Calculated properties

[r²SCAN+rVV10] WZ AlN(0001) between B-terminated ZrB2(0001) plates with no voltage across them, ferroelectric: 8 cation layers, single domain, electrodes: AlB2-type ZrB2 strained to the ferroelectric, interfaces: abrupt (remark: not checked against measurements): lower principal strain of the electrode to fit the film (positive if tensile) = -2.0 %, higher principal strain of the electrode to fit the film (positive if tensile) = -2.0 %
[DFT-HSE06] GaSb (gallium antimonide), H_Sb, net charge -2, off-centre H in the optimised geometry, akin to an interstitial with an adjacent vacancy (remark: from a small supercell, whose images affect the defect strongly): distance from H to Ga (the nearest Ga among the neighbors of H and of its starting site) = 1.69 Å, distance from H to Ga (the 2nd nearest Ga among the neighbors of H and of its starting site) = 1.73 Å, distance from H to Sb (the 2 nearest Sb among the neighbors of H and of its starting site) = 3.35 Å, distance from H to Ga (the 3rd to 4th nearest Ga among the neighbors of H and of its starting site) = 3.45 Å
[rev-vdW-DF2] reaction H2* + F* → HF* + H* on Si/Ti-terminated C54-TiSi2(131) (axes a < b < c): H-H distance in the transition state (breaking bond) = 1.53 Å, H-F distance in the transition state (forming bond) = 1.02 Å, magnitude of the transition state's imaginary frequency (rigid slab) = 396 cm-1, net Bader charge on the adsorbate in the transition state = -0.64 e, zero-point correction to the forward barrier = -0.03 eV
[r²SCAN+rVV10] polar orthorhombic ZrO2(111) thin film (space group Pca2_1) with nitrogen-terminated VN(111) top and bottom electrodes shorted together, 6 cation planes thick, rocksalt VN coherently strained to the film, sharp interfaces, no domain walls, polarization with respect to cubic fluorite, plane number increasing across the film in the polarization direction (remark: not checked against measurements; the electrode is strained by up to 6.5%; an electrode reconstructed): mean cation Bader charge in cation plane 1 = 2.65 e, mean cation Bader charge in cation plane 2 = 2.68 e, mean cation Bader charge in cation plane 3 = 2.68 e, mean cation Bader charge in cation plane 4 = 2.68 e, mean cation Bader charge in cation plane 5 = 2.68 e, mean cation Bader charge in cation plane 6 = 2.59 e
[r²SCAN-D4//ωB97X-D3(BJ)] O-loss channel forming SnH⁻ in DEA to gaseous Sn(O)H (remark: not checked against measurements): thermochemical threshold energy at 0 K = 2.53 eV
[r²SCAN+rVV10] monoclinic (P21/c) Hf0.5Zr0.5O2 with Ca on 3.12% of the cation sites and compensating vacancies on 1.56% of the O sites, clamped to the polar phase's (001) plane at -2% biaxial strain, in its own lowest orientation, one quasi-random Zr16Hf15CaO63 cell (remark: not checked against measurements): shortest edge of the pseudocubic cell = 4.944 Å, middle edge of the pseudocubic cell = 5.148 Å, longest edge of the pseudocubic cell = 5.363 Å
[HISS] Si (silicon), Mn_Si, N↑ − N↓ equivalent to 4 μB at q = -1 and 5 μB at q = -2 (remark: such values missed their lab check): emission width at 0 K (electron capture at charge -1) = 0.12 eV, emission width at 0 K (hole capture at charge -2) = 0.12 eV
[PBEsol ΔSCF on r²SCAN+rVV10 geometries] Ge(100)-(2×1) slab with one SH at the same end of every dimer in a row and one H at the opposite end (remark: its lab check passed, but had no case like this; a 3p hole stands in for the 3d one): core-level Ge 3d5/2 binding energy (interior line, about 6 Å deep, from the vacuum level, calibrated to one measured line) = 34.18 eV